DFT results

Compound, System, Functional, Remark, Sliding barrier (out of AbBcA BaAcB stacking) [meV per unit cell], Sliding barrier per area (out of AbBcA BaAcB stacking) [meV/Å²], Sliding barrier (out of AbBcA CbBaC stacking) [meV per unit cell]
a bilayer of α-In2Se3-type In2S3 (fourfold side down) sliding from AbBcA BaAcB to AbBcA CbBaC stacking, "sites lettered from the bottom, anions in capitals", optB86b-vdW, "not checked against measurements; rough, as the gap is nearly or fully closed; a layer's own planes slip at some shifts, so it may keep its form only by symmetry; sensitive to the choice of valence shells; a change to the β form may be easier than sliding", 21.37, 1.638, 21.03